Computed values

HgBeTe2 in I-42d, temperature: 600, bands: hse06, carriers: electrons, doping: 19 by phonons at Γ and the response to a field (r²SCAN) -> static permittivity, as AMSET was given it 15.1, polar phonon's effective energy 13 meV
ZnInAsS in R3m by phonons at Γ and the response to a field (r²SCAN+rVV10) -> static permittivity, as AMSET was given it 12.3, polar phonon's effective energy 33 meV
Ag2MgGeTe4 in I-4, temperature: 900, bands: hse06, carriers: electrons, doping: 19 by phonons at Γ and the response to a field (r²SCAN) -> static permittivity, as AMSET was given it 11.8, polar phonon's effective energy 21 meV
Nb2Te9 in P-1 by phonons at Γ and the response to a field (r²SCAN+rVV10) -> static permittivity, as AMSET was given it 17.7, polar phonon's effective energy 9 meV
Cu2MgGeSe4 in I-42m by phonons at Γ and the response to a field (r²SCAN) -> static permittivity, as AMSET was given it 11.6, polar phonon's effective energy 33 meV
alpha-bismuth triborate in C2 by phonons at Γ and the response to a field (r²SCAN) -> static permittivity, as AMSET was given it 8.6, polar phonon's effective energy 56 meV
antiperovskite Ca3SbN by phonons at Γ and the response to a field (r²SCAN) -> static permittivity, as AMSET was given it 23.1, polar phonon's effective energy 37 meV
ordered Mg0.75Zn0.25Te in P-43m by phonons at Γ and the response to a field (r²SCAN+rVV10) -> static permittivity, as AMSET was given it 8.0, polar phonon's effective energy 32 meV